{"formula": "amorphous SiO2 with 4.1 OH per nm²", "case": "reaction O-H* + HfCl4 → O-HfCl3* + HCl at a full inhibitor layer of trimethoxy(propyl)silane (bound by Si(nPr)(OMe)3 + H* → SiC5H13O2* + CH4O; 2.8 per nm²), 1.45 nm² cell, gas at 10 Pa", "xc": "transition-state theory on r²SCAN+rVV10", "remark": "not checked against measurements; one patch of a glass that a learned potential made; the separated products may be too high; the slab has a lower form; with estimated vibrations", "kB T² d ln k_des/dT for the gaseous product at 250 °C [eV]": 0.54, "log10 of the attempt frequency for desorption of the volatile product in s⁻¹ at 250 °C": 15.6, "log10 of the desorption rate constant of the gaseous product in s⁻¹ at 250 °C": 10.4}